Calculated properties

formula, case, theory, remark, result
ZrCp(NMe2)3 adsorbed on bare W(110), "adsorbed as the whole molecule, 0.88 per square nanometre", rev-vdW-DF2, the same calculation in r2SCAN+rVV10 missed its lab check, E_ad (negative values indicate attraction to the surface) -3.33 eV
Ti(OMe)4 adsorbed on bare C54-TiSi2(001), "adsorbed as the whole molecule, 0.64 per square nanometre", optB88-vdW, "not checked against measurements; the thin slab distorts; counts from the monomer, though the vapour can be largely dimers; the surface is metastable, as it has a lower form; a bond of the surface opens", E_ad (negative values indicate attraction to the surface) -3.84 eV
"RuCl3 adsorbate on RuAl(100), Al-terminated", -, r²SCAN+rVV10//rev-vdW-DF2, "the same calculation in rev-vdW-DF2 missed its lab check; a bond is so stretched that an adsorbate may be little more than its pieces; some starts fell apart, so it may be short-lived", "adsorption energy, with more negative values meaning stronger binding -5.59 eV; energy of formation from Ru(s), HCl(g) and H2(g) -3.24 eV"
AsEt3 adsorbed on α-cristobalite SiO2(101) with 4.9 single silanols per nm², "adsorbed as the whole molecule, 0.61 per square nanometre", ωB97M-V//r²SCAN+rVV10, the same calculation in r2SCAN+rVV10 missed its lab check, E_ad (negative values indicate attraction to the surface) -0.72 eV
Mo(CH2CHCH2)Cp(CO)2 adsorbed on Mo(110) precovered with 1.7 CH2CHCH2 per nm², simulation cell of 1.75 nm² in the surface plane, RPBE//rev-vdW-DF2, the same calculation in rev-vdW-DF2 missed its lab check on clean surfaces; an adsorbed state may be short-lived, "adsorption energy, with more negative values meaning stronger binding -1.73 eV"
SiClF3 adsorbed on tetragonal MoSi2(110) with mixed Mo/Si termination, -, r²SCAN+rVV10//rev-vdW-DF2, the same calculation in rev-vdW-DF2 missed its lab check, "adsorption energy, with more negative values meaning stronger binding -0.54 eV; formation energy referenced to gas-phase HF, SiH4, HCl and H2 -5.51 eV"
adsorbed O atom on Ge(100)-2×1 with each dimer capped by one OH and one H and all OH groups along one side of the row, adsorbate density 0.78 nm^-2, RPBE-D3//r²SCAN+rVV10, not checked against measurements; a bond of the surface opens, E_ad (negative values indicate attraction to the surface) -5.28 eV; adsorption energy using one-half the total energy of free O2 as the zero -2.39 eV
H2O2 on amorphous InGaZnO4 with 6.9 OH/nm², "adsorbed as the whole molecule, 0.86 per square nanometre", rev-vdW-DF2//r²SCAN+rVV10, "not checked against measurements; one small patch, and a learned potential made the glass; the surface is metastable, as it has a lower form", E_ad (negative values indicate attraction to the surface) -1.07 eV
"HF/a-HfO2, clean amorphous surface", "adsorbed as the whole molecule, 0.84 per square nanometre", RPBE-D3//r²SCAN+rVV10, "not checked against measurements; one small patch, and a learned potential made the glass; at best metastable, as a reacted form is lower in r2SCAN+rVV10", E_ad (negative values indicate attraction to the surface) -0.61 eV
"Sn(OMe)4 adsorbed on hydroxylated α-Al2O3(0001), with 15.3 bridging OH per nm²", "coverage 0.73 per nm², intact", RPBE-D3//r²SCAN+rVV10, not checked against measurements, E_ad (negative values indicate attraction to the surface) -1.72 eV
Cl adatom on a bare NiAl(110) slab, adsorbate density 1.08 nm^-2, rev-vdW-DF2, the same calculation in r2SCAN+rVV10 missed its lab check, E_ad (negative values indicate attraction to the surface) -3.32 eV; adsorption energy using one-half the total energy of free Cl2 as the zero -1.91 eV
"Hf(NEtMe)4 adsorbed on bare Si(100), with buckled dimers (p(2×2))", "coverage 0.42 per nm², intact", rev-vdW-DF2//r²SCAN+rVV10, the same calculation in r2SCAN+rVV10 missed its lab check, E_ad (negative values indicate attraction to the surface) -3.70 eV
"Ta(NMe2)5 adsorbed on Ru(0001), with a quarter layer of O in hcp hollows (2×2)", "adsorbed as the whole molecule, 0.99 per square nanometre", rev-vdW-DF2, not checked against measurements, E_ad (negative values indicate attraction to the surface) -1.68 eV
HCl on fluorinated rutile SnO2(110) (4.7 terminal F and 4.7 bridging F per nm²), "adsorbed as the whole molecule, 0.78 per square nanometre", RPA@PBEsol//r²SCAN+rVV10, not checked against measurements; depends on the slab's thickness, E_ad (negative values indicate attraction to the surface) -0.15 eV
"pyridine adsorbed on fluorinated bixbyite Y2O3(111), with 3.1 bridging F per nm²", "adsorbed as the whole molecule, 0.52 per square nanometre", r²SCAN+rVV10, not checked against measurements, E_ad (negative values indicate attraction to the surface) -1.36 eV
atomic Cl adsorbed on bare rutile TiO2(110), coverage 0.87 per nm², RPBE-D3//r²SCAN+rVV10, "not checked against measurements; a self-trapped state could be lower; the gap nearly closes, so it's sensitive to the cell and method; depends on the slab's thickness; a bond of the surface opens", E_ad (negative values indicate attraction to the surface) -0.98 eV; adsorption energy using one-half the total energy of free Cl2 as the zero 0.31 eV